First-principles data

TiCo2 (I41/amd)
functional: SevenNet-l3i5 (machine-learned potential)
energy of formation: -0.4 eV/atom

CdZn$_{4}$S$_{3}$Se$_{2}$ (I$\bar{4}$m2)
functional: HSE06
calculated smallest direct gap: 2.541 eV

C$_{4}$H$_{5}$BrN$_{2}$O (P$\bar{1}$), pressurized to 1 GPa
functional: r²SCAN+D3(BJ)
hole mass (harmonic mean over directions): 2.836 m_e

MoAl$_{2}$ (I4/mmm), fixed CoAl$_{2}$ cell
functional: PET-OMat-S (machine-learned potential)
elastic constant C11: 212.8 GPa
elastic constant C12: 348.8 GPa
elastic constant C13: 223.2 GPa
elastic constant C33: 364.0 GPa
elastic constant C44: 156.2 GPa

CoPd2Pt4 (R3m)
functional: EAM (force field)
bulk modulus: 258 GPa

Ti3Pd5 (P4/mmm), at 20 GPa
functional: r²SCAN+SOC
volume: 14 Å³/atom

Zr$_{4}$C$_{2}$SbS (P$\bar{6}$m2)
functional: HSE06
calculated band gap: 0.0 eV

GaBN$_{2}$ (P3m1), biaxially strained by -2% in the (0001) plane
functional: PBEsol
lattice constant a: 2.816 Å
lattice constant c: 4.815 Å
density: 5.452 g/cm³
mean distance to the nearest neighbour: 1.639 Å
shortest distance from N to its first shell of neighbours: 1.504 Å
longest distance from N to its first shell of neighbours: 1.923 Å

TmCuGe (P6$_{3}$mc), +2.4% strain applied along the [11$\bar{2}$0] axis
functional: HSE06
net moment: 0.7 μB/atom

silver manganese tungsten oxide (Ag2MnWO6) (R3, rhombohedral)
functional: LAK
net moment: 0.3 μB/atom

PbSi2Ge3 (C222)
functional: LAK
remark: doubtful: it includes the strain energy of another functional's geometry
energy of formation: 0.2 eV/atom

Cu$_{2}$SiSe$_{3}$ (Cc)
functional: PBEsol
volume: 20 Å³/atom

LiAlC (P63/mmc)
functional: r2SCAN
mean electron mass: 0.30 m_e

CrMnGe (P63/mmc)
functional: r2SCAN
density of states within about 0.2 eV of the Fermi level: 0.451 states/eV per atom
spin polarisation near the Fermi level: 37.66 %
largest spin moment on one atom: 3.074 μB

La$_{2}$S$_{2}$HF (Ama2)
functional: PBEsol
mean electronic relative permittivity: 6.683
long-wavelength refractive index (mean over directions): 2.585

Na$_{2}$ThP$_{2}$ (P$\bar{3}$m1)
functional: MACE-MPA-0 (machine-learned potential)
lowest optical phonon at the zone centre (negative if imaginary): 127.9 cm⁻¹

In$_{2}$Au$_{2}$Al$_{3}$Sb$_{7}$ (R3m), fixed In$_{2}$Ga$_{2}$Al$_{3}$Sb$_{7}$ cell
functional: r2SCAN
density of states within about 0.4 eV of the Fermi level: 0.275 states/eV per atom

Ga$_{4}$Al$_{3}$P$_{4}$As$_{3}$ (R3m)
functional: PBEsol
calculated band gap: 1.2 eV

La$_{4}$CoRh$_{5}$Sn$_{4}$ (Pm)
functional: PBEsol
mean distance from the La site to its first shell of neighbours: 3.128 Å

Ba$_{3}$As$_{2}$S$_{8}$ (P$\bar{3}$m1), biaxially strained by +0.75% in the (0001) plane
functional: r2SCAN
onset of strong absorption (10 per μm): 3.396 eV
reflectance at 589 nm: 18.88 %
refractive index at 589 nm: 2.536
extinction coefficient at 589 nm: 0.035
refractive index at 193 nm: 2.340
extinction coefficient at 193 nm: 1.690

Cd$_{6}$S$_{2}$SeTe$_{3}$ (Cm)
functional: PET-OMAD-S+D3(BJ) (machine-learned potential)
shear modulus (Hill average): 13.86 GPa
Young's modulus (Hill average): 38.18 GPa
Poisson's ratio (Hill average): 0.378
longitudinal speed of sound in a polycrystal: 3.492 km/s
transverse speed of sound in a polycrystal: 1.549 km/s
elastic Debye temperature: 169.9 K

Ti3NbC2N2 (R3m), -4.5% uniaxial strain along [11-20]
functional: BEEF-vdW
calculated band gap: 0.0 eV

Ti$_{2}$Br$_{5}$Cl (Amm2)
functional: rVV10
energy of formation: -1.6 eV/atom

Cs$_{3}$Rb$_{3}$Bi$_{2}$ (P3m1), biaxially strained by +0.8% in the (0001) plane
functional: HSE06
calculated smallest direct gap: 0.433 eV
energy relative to the unstrained cell: 0.532 meV/atom
mean in-plane stress, positive in tension: 0.188 GPa

Cs$_{4}$Au$_{2}$BiP (Amm2)
functional: PBEsol
energy of formation: -0.4 eV/atom

Zn$_{3}$PrBi$_{2}$ (P$\bar{3}$m1)
functional: PBEsol
volume: 22 Å³/atom

MnP-type NiGe, biaxially strained by +2% in the (001) plane
functional: r2SCAN
longest distance from Ni to its first shell of neighbours: 2.799 Å
strain normal to the (001) plane: -1.958 %

HfZr$_{6}$In (Amm2), -1.6% strain applied along the [001] axis
functional: PBEsol
density of states within about 0.4 eV of the Fermi level: 1.210 states/eV per atom
energy relative to the unstrained cell: 1.688 meV/atom
uniaxial stress, positive in tension: -1.726 GPa

SbNS$_{2}$F$_{6}$ (C2/m), pressurized to 2 GPa
functional: mTASK
calculated band gap: 3.4 eV

Ti4MoCN2 (P-6m2, hexagonal)
functional: PBEsol
volume: 11 Å³/atom

Mg5Pd4Pt (P4/mmm)
functional: WC
remark: doubtful: it includes the strain energy of another functional's geometry
energy of formation: -0.7 eV/atom

HfZr$_{3}$STe$_{7}$ (P3m1), pressurized to 4.5 GPa
functional: rev-vdW-DF2
volume: 26 Å³/atom